Simulation summary

A V_Pd× center (site 3 of 4) in tetragonal Pd₉Ag₂Sn in P4/mmm, No. 123 (24-atom host supercell, chemical potentials taken from the elemental phases) was studied in r2SCAN-L (remark: doubtful: it includes the strain energy of another functional's geometry), where its defect formation enthalpy ΔHf equals 1.1 eV.